{"formula": "V_Ge near the SiO2/Si0.75Ge0.25(001) interface with Si0.75Ge0.25 coherently strained to Si", "case": "4.7 Å into Si0.75Ge0.25 from interface no. 2, site having 1 Ge and 3 Si atoms as bonding partners", "xc": "HISS", "remark": "one site in one model; the defect moves or rebonds away from this site; not converged with the cell's size; the same calculation in HSE06 missed its lab check", "thermodynamic charge transition level ε(-1/-2) referenced to the Si0.75Ge0.25 valence band maximum [eV]": 1.15}
{"formula": "vacancy on the Ge site near the interface of HfO2/SiO2 on Si0.75Ge0.25(001) pseudomorphic to Si", "case": "depth 1.7 Å in Si0.75Ge0.25 from interface 4, the lower (001) Si0.75Ge0.25 face in contact with SiO2, bonded to 4 Si", "xc": "DFT-HSE06", "remark": "one site in one model; one charge is only metastable; the defect moves or rebonds away from this site; includes a wider rearrangement of the stack; this method missed its lab check", "thermodynamic charge transition level ε(+1/0) referenced to the Si0.75Ge0.25 valence band maximum [eV]": -1.05, "E_c − E(+1/0), Si0.75Ge0.25 [eV]": 1.96, "defect level (+1/0) above E_V of a-HfO2 [eV]": 2.45, "energy from the +1/0 transition level up to the amorphous HfO2 CBM [eV]": 3.10, "defect level (+1/0) above E_V of a-SiO2 [eV]": 3.02, "energy from the +1/0 transition level up to the amorphous SiO2 CBM [eV]": 4.45}